Computed values

C3NbTaW2 (R3m, #160) by PBEsol → DOS within ~0.2 eV of EF 0.428 states/eV per atom